DFT results

MgAl4GeN6 in Pmn21 / r2SCAN meta-GGA / density 3.70 g cm⁻³ / energy above the lowest-energy combination of other phases 11 meV atom⁻¹ / E_coh 5.38 eV atom⁻¹
rhombohedral ordered Hg0.5Cd0.5Te in R3m / the study of doping limits (r2SCAN+rVV10, against HSE06's band edges) / E_F − E_V at the p-type doping limit -0.24 eV / n-type dopability limit below the conduction-band minimum (CBM) -0.44 eV
hexagonal Ti5Si3C in P6_3/mcm / r2SCAN meta-GGA / elongation of the equilibrium crystal shape 1 / flatness of the Wulff polyhedron 1.04 / fractional area of the dominant set of symmetry-equivalent faces on the Wulff polyhedron 33 % / mean surface energy of the equilibrium morphology 2.21 J m⁻² / E_f of a 5 nm nanoparticle -0.634 eV atom⁻¹ / Wadell sphericity of the Wulff polyhedron 0.96
monoclinic Bi3Sb2Cl15 in Cc / r2SCAN+rVV10 / formation enthalpy -1.16 eV atom⁻¹
BaTiO3 in Amm2 / r2SCAN meta-GGA / calculated E_g 2.66 eV [lab value: BaTiO3 (phase not stated): band gap = 3.41 eV (polycrystal, thermal gap extrapolated to 0 K from high-temperature redox enthalpies, high-temperature equilibrium conductivity)]
triclinic ScAs2I9 in P1, Ge incorporated on the As sublattice (Ge_As) / the study of a defect (r2SCAN+rVV10, along one configuration coordinate) / room-temperature spectral width of the acceptor emission 0.33 eV / defect electron-phonon coupling strength (Huang-Rhys S) 20.8
tetragonal TiTa2Nb2Ni14Te in P-4m2 / r2SCAN meta-GGA / density 9.72 g cm⁻³ / energy above the lowest-energy combination of other phases 47 meV atom⁻¹ / E_coh 5.36 eV atom⁻¹ / electronic density of states at the Fermi level N(E_F) 0.43 per eV per atom
alpha-Na3SbS4 / r2SCAN meta-GGA / B_0 23 GPa
trigonal WMoC in P31m / r2SCAN meta-GGA / shear modulus 166 GPa / modulus of elasticity in tension 427 GPa
K8Hg3CdTe4 in P4mm, no spin / r2SCAN+rVV10 / mean atomic volume 34.5 Å^3/atom
orthorhombic V4InB4 in Immm / r2SCAN meta-GGA / total magnetic moment per atom 0.00 μB per atom
orthorhombic LiTiSiO4(121) surface in Pnma / r2SCAN meta-GGA / surface energy γ 1.15 J m⁻²
chalcopyrite BeSnAs2 / HSE06 hybrid DFT / calculated E_g 1.33 eV
GaTaW11Se6S18 in P63/mcm / r2SCAN+rVV10 / mean surface energy of the equilibrium morphology 0.38 J m⁻² / elongation of the equilibrium crystal shape 1
monoclinic CuIrTe4 in P2/m / r2SCAN+rVV10 / B_0 81 GPa
trigonal Li8Ag24Po5(0001) surface in P-3 / r2SCAN meta-GGA / surface energy γ 0.15 J m⁻²